Relaxed structures from a DFT study of RuCpEt(CO)2 adsorbed on amorphous SiO2 with 2.1 OSiMe3 and 2.1 OH per nm²

They can include metastable forms and reference structures, such as a clean host or a free molecule. Learned potentials proposed many of the starting structures, and made any amorphous part.

A slab (C18H46O62RuSi32), relaxed in r2SCAN+rVV10 with the first 34 atoms held:
159
Lattice="12.0481 0 0 -0.1842 12.0409 0 0 0 35" pbc="T T F"
H 6.495 8.504 5
H 1.397 2.37 5.221
H 5.891 4.253 5.189
H 11.44 11.547 5.236
O 0.269 11.591 5.618
O 0.771 2.226 5.933
O 8.161 3.645 6.092
H 10.633 4.226 6.212
Si 6.606 3.958 6.436
Si 6.571 8.685 6.449
Si 0.771 0.764 6.654
O 7.192 10.182 6.744
H 2.94 4.14 6.884
Si 9.444 3.98 7.027
O 5.941 2.668 7.147
O 7.549 7.546 7.092
O 5.076 8.57 7.086
O 2.237 0.405 7.21
O 6.488 5.182 7.481
O 9.145 0.083 7.704
O 11.695 0.874 7.784
O 9.067 5.368 7.81
O 3.884 10.753 7.875
O 9.703 2.679 7.951
Si 7.654 6.183 7.968
Si 7.948 10.878 8
Si 3.326 0.06 8.346
Si 10.2 1.178 8.301
Si 4.285 9.267 8.312
O 8.806 9.659 8.647
O 2.967 8.441 8.835
O 6.863 11.426 9.101
O 5.329 9.28 9.562
O 2.308 11.819 9.685
Si 3.013 4.295 8.331
O 3.012 5.892 8.452
O 4.472 1.163 8.661
Si 5.365 2.515 8.667
O 4.384 3.746 8.989
O 1.806 3.597 9.162
O 7.326 6.429 9.534
Si 2.85 7.017 9.569
O 6.535 2.62 9.802
O 10.332 1.087 9.908
Si 9.206 9.473 10.211
O 1.408 6.781 10.274
O 10.69 10.007 10.483
O 11.738 3.249 10.563
O 4.141 7.019 10.567
Si 1.304 3.312 10.68
O 9.006 7.965 10.722
Si 7.103 11.477 10.698
O 9.045 3.162 10.785
Si 10.456 2.345 10.938
Si 4.962 8.393 10.905
Si 7.603 2.44 11.012
Si 7.663 7.081 10.97
Si 2.009 0.289 11.14
O 7.914 0.856 11.093
O 8.191 10.367 11.099
O 1.977 1.923 11.223
O 0.32 11.825 11.373
O 6.408 7.994 11.495
O 1.692 4.578 11.65
Si 1.164 6.125 11.745
O 5.84 11.235 11.675
O 3.947 9.235 11.838
Si 11.404 10.615 11.8
O 7.952 6.035 12.155
O 11.702 6.16 12.335
O 2.757 11.615 12.268
O 10.721 1.827 12.437
O 0.232 9.378 12.363
O 7.116 2.807 12.516
O 1.946 7.192 12.708
O 10.3 11.253 12.832
Si 3.36 10.262 12.941
Si 5.951 11.226 13.318
Si 1.148 8.474 13.352
H 8.013 10.35 13.387
Si 10.278 0.707 13.512
Si 8.264 6.365 13.736
O 6.206 0.702 13.805
Si 7.323 1.857 13.839
O 9.726 7.079 13.809
O 7.154 10.25 13.82
O 8.74 1.066 13.891
Si 11.242 6.554 13.871
O 2.284 9.493 13.888
O 4.58 10.641 13.919
H 7.124 8.292 14.1
O 7.16 7.363 14.372
O 0.121 7.812 14.407
O 8.399 5.032 14.605
H 7.746 4.326 14.714
O 11.178 0.756 14.834
H 4.743 4.835 14.784
O 11.481 5.305 14.829
H 3.941 1.958 14.927
O 7.038 2.778 15.126
H 10.588 9.662 15.194
H 4.959 8.632 15.357
H 0.572 2.651 15.682
H 1.322 10.983 15.677
H 1.898 3.809 15.805
C 5.143 4.78 15.801
H 9.125 10.475 15.775
C 4.377 1.854 15.923
H 5.922 5.539 15.889
H 4.675 0.813 16.048
C 10.18 10.284 15.992
Si 5.757 3.068 16.189
Si 11.122 11.875 16.224
C 0.976 3.468 16.284
Si 11.816 4.875 16.395
C 4.801 8.447 16.407
H 4.338 5.061 16.487
C 0.884 11.554 16.5
H 1.632 0.443 16.595
O 7.094 11.883 16.562
H 3.591 2.066 16.653
H 9.718 3.597 16.677
H 2.686 9.061 16.707
H 1.493 6.606 16.799
H 10.217 9.695 16.914
H 6.786 7.65 17.056
C 3.603 8.668 17.119
C 6.368 11.167 17.108
C 10.215 4.406 17.216
H 9.533 5.26 17.219
H 1.238 3.074 17.269
C 0.552 6.32 17.275
H -0.099 7.198 17.276
C 5.779 7.935 17.319
H 9.538 1.07 17.426
H 1.036 10.984 17.421
C 10.577 0.801 17.633
H 11.135 1.718 17.823
C 6.468 2.972 17.901
H 7.285 3.687 18.023
Ru 5.218 10.043 18
H 6.859 1.976 18.117
H 10.37 4.087 18.25
H 0.77 6.06 18.314
H 10.59 0.204 18.549
C 3.826 8.29 18.485
H 5.702 3.201 18.647
C 5.162 7.827 18.592
C 4.216 11.491 18.566
H 8.414 10.299 18.768
O 3.769 0.344 18.927
H 3.099 8.326 19.281
H 7.865 8.726 19.328
H 5.64 7.491 19.5
C 7.869 9.792 19.567
C 6.467 10.355 19.731
H 6.52 11.418 19.97
H 8.451 9.917 20.489
H 5.941 9.869 20.557

A slab (C18H46O62RuSi32), relaxed in r2SCAN+rVV10 with the first 34 atoms held:
159
Lattice="12.0481 0 0 -0.1842 12.0409 0 0 0 35" pbc="T T F"
H 6.495 8.504 5
H 1.397 2.37 5.221
H 5.891 4.253 5.189
H 11.44 11.547 5.236
O 0.269 11.591 5.618
O 0.771 2.226 5.933
O 8.161 3.645 6.092
H 10.633 4.226 6.212
Si 6.606 3.958 6.436
Si 6.571 8.685 6.449
Si 0.771 0.764 6.654
O 7.192 10.182 6.744
H 2.94 4.14 6.884
Si 9.444 3.98 7.027
O 5.941 2.668 7.147
O 7.549 7.546 7.092
O 5.076 8.57 7.086
O 2.237 0.405 7.21
O 6.488 5.182 7.481
O 9.145 0.083 7.704
O 11.695 0.874 7.784
O 9.067 5.368 7.81
O 3.884 10.753 7.875
O 9.703 2.679 7.951
Si 7.654 6.183 7.968
Si 7.948 10.878 8
Si 3.326 0.06 8.346
Si 10.2 1.178 8.301
Si 4.285 9.267 8.312
O 8.806 9.659 8.647
O 2.967 8.441 8.835
O 6.863 11.426 9.101
O 5.329 9.28 9.562
O 2.308 11.819 9.685
Si 3.013 4.296 8.331
O 3.016 5.893 8.454
O 4.473 1.163 8.661
Si 5.366 2.514 8.669
O 4.384 3.745 8.989
O 1.805 3.602 9.162
O 7.322 6.432 9.532
Si 2.853 7.018 9.57
O 6.532 2.617 9.81
O 10.331 1.089 9.907
Si 9.203 9.47 10.21
O 1.412 6.784 10.276
O 10.687 10.009 10.465
O 11.735 3.25 10.562
O 4.142 7.021 10.57
Si 1.302 3.315 10.68
O 9.006 7.963 10.724
Si 7.101 11.478 10.699
O 9.043 3.161 10.794
Si 10.455 2.345 10.938
Si 4.964 8.395 10.908
Si 7.603 2.434 11.018
Si 7.664 7.075 10.969
Si 2.008 0.293 11.137
O 7.926 0.852 11.088
O 8.184 10.36 11.1
O 1.978 1.927 11.221
O 0.316 11.834 11.355
O 6.41 7.99 11.499
O 1.684 4.58 11.653
Si 1.159 6.127 11.746
O 5.84 11.255 11.683
O 3.954 9.239 11.845
Si 11.414 10.611 11.776
O 7.955 6.016 12.14
O 11.691 6.174 12.32
O 0.257 9.375 12.314
O 2.75 11.616 12.266
O 10.723 1.818 12.434
O 7.116 2.781 12.529
O 1.941 7.186 12.719
O 10.313 11.234 12.817
Si 3.355 10.265 12.945
Si 1.143 8.481 13.339
H 7.976 10.283 13.303
Si 5.946 11.217 13.328
Si 10.293 0.685 13.498
Si 8.266 6.32 13.726
O 9.711 7.066 13.806
O 7.15 10.229 13.803
O 6.224 0.682 13.858
O 8.755 1.029 13.888
Si 7.345 1.833 13.85
Si 11.236 6.566 13.86
O 2.271 9.5 13.883
O 4.568 10.655 13.923
H 7.025 8.187 14.044
O 7.13 7.281 14.368
O 0.09 7.847 14.383
H 4.772 4.552 14.57
O 8.444 4.984 14.578
H 7.797 4.278 14.723
O 11.197 0.731 14.818
O 11.519 5.325 14.815
O 7.108 2.74 15.155
H 10.435 9.687 15.209
H 4.084 1.597 15.333
H 4.714 7.742 15.474
C 5.07 4.653 15.618
H 0.5 2.63 15.698
H 1.904 3.699 15.707
H 5.744 5.51 15.696
H 9.002 10.561 15.771
H 1.229 10.885 15.806
C 10.047 10.329 16.003
Si 5.857 3.088 16.241
C 0.988 3.439 16.245
H 4.175 4.882 16.201
C 4.77 8.51 16.23
Si 11.049 11.884 16.234
C 4.621 1.701 16.278
H 6.944 8.97 16.283
Si 11.927 4.924 16.375
H 5.079 0.735 16.505
H 1.729 6.547 16.596
C 5.949 9.183 16.639
C 0.782 11.498 16.593
H 1.562 0.369 16.68
H 9.782 3.786 16.803
H 2.639 8.778 16.876
H 10.053 9.743 16.927
C 3.674 9.068 16.965
H 3.885 1.917 17.059
C 0.807 6.345 17.147
H 1.279 3.068 17.232
H 0.213 7.262 17.157
H 9.462 1.197 17.29
C 10.346 4.584 17.29
H 9.71 5.474 17.289
H 7.189 6.702 17.482
H 0.872 10.947 17.533
C 10.469 0.879 17.574
C 5.604 10.132 17.634
H 11.054 1.777 17.778
H 7.449 4.08 17.843
C 4.184 10.061 17.83
C 6.683 3.303 17.886
H 6.283 10.8 18.142
H 7.162 2.376 18.211
H 1.087 6.107 18.177
H 10.525 4.297 18.329
H 8.238 8.873 18.317
Ru 5.113 8.052 18.442
H 10.39 0.311 18.505
C 7.031 7.065 18.503
H 3.609 10.663 18.516
H 5.955 3.592 18.646
C 4.325 6.402 18.673
O 3.825 5.369 18.812
H 9.131 7.46 18.876
C 8.165 7.978 18.938
H 6.985 6.193 19.155
H 8.044 8.31 19.971
C 5.229 8.252 20.277
O 5.295 8.396 21.418
